First-principles data

compound	system	method	remark	E_seg at the most stable segregation site, relative to a substitutional site in bulk CoSi2 (negative if bound) [eV]
Mn substituting for Si at the Σ3 (112)[1-10] symmetric tilt grain boundary in fluorite CoSi2	one solute atom per 1.04 nm²	r²SCAN	not checked against measurements	-0.94
Ti substituting for Si at the coincidence interface of Si-terminated CoSi2(111) with Ti(0001)	1 solute per 0.86 nm², 7:12 surface unit cell match, twist angle 10.9°, Ti strain -2.2% and -2.2%	r²SCAN	not checked against measurements; an idealized interface, with no sites tried inside the Ti; the partner has distorted; the host has moments that may be an artifact; the interface was relaxed in a higher electronic state	-0.45